First-principles data

We ran r²SCANh on tetragonal F4LiOTa (space group P4/n) and found that its magnetic moment is 0.00 μB per atom. When CoPtO3 (space group R-3) is calculated with r²SCAN, the magnetic moment is 0.00 μB per atom. We ran HSE06 on orthorhombic Ge2O5Pt (space group Pnma) and found that its magnetic moment is 0.00 μB per atom. We ran r²SCAN+rVV10 on Ba2Sr2Bi3SnO12 (space group R-3) and found that its magnetic moment is 0.00 μB per atom.